Q: What does HSE06 give for SrPdSb (space group P-6m2)?
A: The stiffness matrix element C13 is 32.59 GPa, the stiffness matrix element C33 is 52.69 GPa, the stiffness matrix element C44 is 22.01 GPa, the ν<sub>VRH</sub> is 0.362, the polycrystalline P-wave velocity is 3.515 km s⁻¹ and the transverse elastic wave velocity in the polycrystal is 1.635 km s⁻¹.